DFT results

Q: What does HISS give for near-interface O vacancy in Al₂O₃/Si(001) (interface 2 (bottom Si(001) face against a-Al₂O₃), d = 2.3 Å into the Al₂O₃, site bonded to 3 Al atoms) (remark: one site in one model; one charge is only metastable; includes a wider rearrangement of the stack; the same calculation in HSE06 missed its lab check)?
A: The (+1/0) charge transition level above the Si VBM is 1.62 eV.

Task: estimate the HSE06 hybrid DFT result for a Si vacancy near the SiO₂/Si(001) interface (model 3) (3.4 Å into the Si from interface 1, at a site bonded to 4 Si) (remark: one site in one model; one charge is only metastable; includes a wider rearrangement of the stack; this method missed its lab check).
Answer: (-1/-2) charge transition level above the Si VBM 1.30 eV, trap depth below the Si conduction band, -1/-2 transition -0.17 eV, E(-1/-2) − EV, with EV of amorphous SiO₂ 4.72 eV and (-1/-2) charge transition level below the CBM of amorphous SiO₂ 2.76 eV

Task: estimate the HISS result for a Si dangling bond (backed by two Si and one O) with Al in place of the Si near the interface of HfO2/SiO2 on Si(001) (depth 0.5 Å in the Si, lower (001) face against SiO₂, interface 4) (remark: one site in one model; one charge is only metastable; the same calculation in HSE06 missed its lab check).
Answer: (0/-1) charge transition level above the Si VBM 1.89 eV